SCAN+rVV10 run on Bi2As2Se3O4 (Amm2) (remark: doubtful: it includes the strain energy of another functional's geometry) finished: energy of mixing from Bi4Se3O4 and As4Se3O4 in the Amm2 structure = 22.83 meV/atom